| crystal | space group | case | method | remark | result |
|---|---|---|---|---|---|
| methylated amorphous SiO2 (a model of SiOCH), with 2.8 Si-CH3 and 1.4 OH per nm² | - | reaction O-H* + WF6 → O-WF5* + HF, 1.45 nm² cell, gas at 10 Pa | transition-state theory on HSE06-D3(BJ)//r2SCAN+rVV10 | r2SCAN+rVV10 missed its lab check on sticking probabilities; one patch of a glass that a learned potential made; the slab may have a lower form | Arrhenius activation energy of the reaction from the adsorbed state at 250 °C 0.92 eV; log10 of the rate constant from the adsorbed state in s⁻¹ at 250 °C 2.3; log10 of the back-reaction rate constant in s⁻¹ at 250 °C 2.9; log10 of the reactive sticking probability at 250 °C -8.8 |
| monoclinic hafnia | P2<sub>1</sub>/c, #14 | complex formed by an yttrium-for-hafnium substitution and an oxygen-site vacancy, charge 0, spin 1/2, on the O site with 3 Hf at a mean 2.08 Å, about C1 symmetry, nucleus: O with 3 Hf at 2.05 to 2.11 Å, 2.11 Å from the atom with the most spin | r2SCAN on HSE06 geometries | the sign means little, as η is near 1 | electric quadrupole interaction constant eQV_zz/h of O-17 1.17 MHz |
| H_i in a-InGaZnO<sub>4</sub> (quench rate 270 K/ps) | - | site average | HISS + transition-state theory with r2SCAN prefactors | a learned potential made the glass; not checked against measurements; only 14 of 32 sites gave a value; in r2SCAN it would probably ionise first at some sites; a larger cell would probably lower r2SCAN's barrier at some sites | log10 of the rate in Hz at 100 °C for the lowest-barrier hop that takes H off a metal and into a hydroxyl, charge -1 -3.1; log10 of the rate in Hz at 250 °C for the lowest-barrier hop that takes H off a metal and into a hydroxyl, charge -1 1.6; log10 of the rate in Hz at 400 °C for the lowest-barrier hop that takes H off a metal and into a hydroxyl, charge -1 4.2 |
| otherwise Cl-covered Si(001)-2×1 | - | reaction H* + H* → H2(g) (recombinative desorption) at the two atoms of one dimer (Si-H and Ge-H), 2.36 nm² cell | r2SCAN+rVV10 | not checked against measurements; other bonds change too; the surface rearranged as it relaxed | overall reaction energy, products separated 1.88 eV; ΔE<sub>r</sub> to the adsorbed product state, prior to desorption 1.79 eV; desorption energy of the gaseous product 0.09 eV |
| one Pd atom on free-standing graphene with a four-atom vacancy (one C plus its three nearest neighbours removed) whose 6 rim atoms each carry one H | - | at the relaxed adatom position | r2SCAN+rVV10 | - | Bader charge on the Pd atom 0.23 e; Pd magnetic moment (Hirshfeld) 0.00 Bohr magnetons; total spin magnetic moment 0 Bohr magnetons; shortest Pd–C interatomic distance 2.05 angstrom |
| amorphous Si3N4 with 4.3 F and 4.3 NH per nm² | - | reaction aniline → NHPh* + H* (by N-H scission, opening one of the surface's Si-N bonds), 1.16 nm² cell, gas at 10 Pa | transition-state theory on optB88-vdW//r2SCAN+rVV10 | r2SCAN+rVV10 missed its lab check on sticking probabilities; its edge-sharing tetrahedra may be unusually reactive; one patch of a glass that a learned potential made; the product can fall back, so it assumes a further step that takes 1 s; the slab has a lower form | log10 of net reaction events per site per second at 150 °C, disregarding competing reactions -4.0; log10 of net reaction events per site per second at 250 °C, disregarding competing reactions -3.6; log10 of net reaction events per site per second at 350 °C, disregarding competing reactions -4.3; log10 of net reaction events per site per second at 450 °C, disregarding competing reactions -5.6 |
| adsorbate-free Si(100) reconstructed p(2×2) with buckled dimers | - | reaction Hf(NEtMe)4 → Hf(NEtMe)3* + NEtMe* (dissociative adsorption), surface supercell of 1.18 nm² | HSE06-D3(BJ)//r2SCAN+rVV10 | not checked against measurements | E<sub>ads</sub> before reaction (negative = bound) -4.40 eV; reaction energy at the most stable site found, from separated reactants to product -4.44 eV |
| Si diffusion along the Σ5 (210)[001] symmetric tilt grain boundary in fcc Cu | - | - | DFT (PBEsol) | the same calculation in r2SCAN missed its lab check | solute segregation energy from the preferred site in bulk copper (negative for binding) -0.38 eV |
| wurtzite GaN(0001) thin-film capacitor with its top and bottom Al(111) electrodes shorted together | - | 8 cation planes thick, fcc Al strained to fit the film, single domain | r2SCAN+rVV10 | the same calculation in HSE06 missed its lab check; an electrode reconstructed; an interface reacted; sensitive to the k-mesh; in GaN, electron barriers came out too high and hole barriers too low | electron barrier Φ<sub>e</sub> at the interface with negative bound polarization charge 0.64 eV; E<sub>C</sub> − E<sub>F</sub> at the interface that the polarisation points towards 0.82 eV; φ<sub>Bp</sub> at the interface where P points from the electrode into the film 1.69 eV; depth of the valence-band maximum below the electrode Fermi level (P toward the interface) 1.51 eV |
| interstitial molecular O<sub>2</sub> in amorphous indium gallium oxide (In:Ga = 2:1) | - | at a site beside a void where it rests at charge 0 as a triplet O2 molecule, with O bonded to In at 2.40 Å, and O bonded to In at 2.63 Å | hybrid DFT (HSE06) | a learned potential made the glass; not checked against measurements, and a related check on crystals missed; one site in one model | effective correlation energy U_eff 1.08 eV |
| the reaction Ru(acac)* → Ru(CH3C(O)CHC(CH2)O)* + H* on Ru(10-15) | - | acac: acetylacetonate | harmonic transition-state theory on r2SCAN+rVV10//rev-vdW-DF2 | the same calculation in rev-vdW-DF2 missed its lab check on barriers | log10 k<sub>fwd</sub> (s⁻¹) at 200 °C 10.4; log10 k<sub>fwd</sub> (s⁻¹) at 300 °C 10.7; log10 k<sub>fwd</sub> (s⁻¹) at 400 °C 10.9; log10 of the backward rate constant in site⁻¹ s⁻¹ at 300 °C and unit coverages 3.5 |
| iPr-dad adsorbed on Si-terminated CoSi2(111) | - | iPr-dad: 1,4-diisopropyl-1,4-diazabutadiene | optB88-vdW//rev-vdW-DF2 | the same calculation in rev-vdW-DF2 missed its lab check on binding energies | harmonic-oscillator adsorption free energy at 10 Pa, 200 °C -0.89 eV; harmonic-oscillator adsorption free energy at 10 Pa, 300 °C -0.55 eV; harmonic-oscillator adsorption free energy at 10 Pa, 400 °C -0.23 eV |
| bixbyite In2O3 | Ia-3 | Na on In's site, charge -1, spin 1/2, on the In site with 6 O at a mean 2.18 Å, about C1 symmetry, nucleus: O with 4 In at 2.17 to 2.24 Å, 2.68 Å from the atom with the most spin | hybrid DFT (HSE06) | this charge is never the stable one | site-projected net spin of p character (PAW sphere) 0.060 electrons |
| Al_1 on Mo(110) | - | - | DFT (PBEsol) | the same calculation in r2SCAN+rVV10 missed its lab check on metal adatoms | adatom binding energy relative to the free atom (negative = bound) -4.207 eV |
| amorphous 3:1:2 indium-gallium-zinc oxide | - | 96 O atoms, pristine structure from quench run 2 | DFT (r2SCAN) | not checked against measurements; a learned potential made the glass | initial-state contribution to the oxygen 1s binding-energy shift, averaged over the 12 sites bonded to 2 indium and 1 gallium atoms and referenced to the average of all oxygen sites -0.10 eV; average O 1s binding energy of the 9 atoms bound to 2 In, 1 Ga and 1 Zn relative to that of all O atoms (initial-state approximation) 0.24 eV; initial-state contribution to the oxygen 1s binding-energy shift, averaged over the 8 sites bonded to 2 indium and 1 zinc atoms and referenced to the average of all oxygen sites -0.24 eV; initial-state contribution to the oxygen 1s binding-energy shift, averaged over the 13 sites bonded to 2 indium and 2 zinc atoms and referenced to the average of all oxygen sites 0.03 eV; mean initial-state 1s binding energy of the 4 O atoms bound to 3 In minus that of all O atoms -0.41 eV; initial-state contribution to the oxygen 1s binding-energy shift, averaged over the 4 sites bonded to 3 indium and 1 gallium atoms and referenced to the average of all oxygen sites 0.08 eV |
| step NbI<sub>5</sub>* + Si* → NbI<sub>4</sub>* + SiI* on NbSi<sub>2</sub>(10-12) with Si termination | - | - | RPBE//rev-vdW-DF2 | only an estimate, as no saddle converged | reaction barrier referenced to the separately adsorbed reactants 0.83 eV |
| free-standing Al<sub>2</sub>O<sub>3</sub>(001) (θ parent phase, C2/m, thickness of 6 cation layers) | - | indexed on a 11.8 × 2.9 × 5.6 Å cell, 2×1 cell, with 1 × (O replaced by 2 Cl) on each face per 34 Å² cell | one-shot HSE06 on r2SCAN+rVV10 orbitals and geometries | not checked against measurements; the k-mesh can miss a band edge | average bulk-based EA of the two surfaces 2.85 eV |
| amorphous 1:2:1 indium-gallium-zinc oxide | - | O atom (neighbours Zn at 1.93 Å (which has 4 O), Ga at 1.99 Å (5 O), In at 2.15 Å (5 O), In at 2.21 Å (4 O); 3.57 Å from the defect) at an O vacancy holding one H (charge 0; as H on metal; the missing O was bonded to 1 In and 2 Ga; nearest metals Ga at 1.9 Å, In at 2.6 Å, Ga at 2.7 Å, In at 3.0 Å and In at 3.6 Å) | DFT (r2SCAN) | not checked against measurements; a learned potential made the glass; this form is never the stable one in HSE06 | ¹⁷O Fermi contact term -55.7 MHz; oxygen-17 principal hyperfine parameter A of smallest magnitude -45.2 MHz; ¹⁷O hyperfine principal value (intermediate in magnitude) -45.3 MHz; principal value of A(¹⁷O) with the largest magnitude -76.5 MHz |
| amorphous HfO2 on amorphous In3GaZn2O8 | - | O atom (bonded to 1 Ga at 1.90 Å, 1 Hf at 2.11 Å and 2 In at 2.22 to 2.29 Å; 2.4 Å from the defect's centre; 1.2 Å into the amorphous In3GaZn2O8 from the interface) at an O vacancy (charge 0; 1.6 Å into the amorphous In3GaZn2O8 from the interface) in a stack | PBEsol ΔSCF on HSE06 geometries | atoms' shifts narrowly missed their lab check; one small model of the interface | O 1s BE shift vs. the same atom without the defect 0.30 eV; O 1s ΔBE, initial-state part (with defect minus without, same atom) 0.58 eV; final-state contribution to the O 1s core-level shift relative to the same atom without the defect -0.28 eV |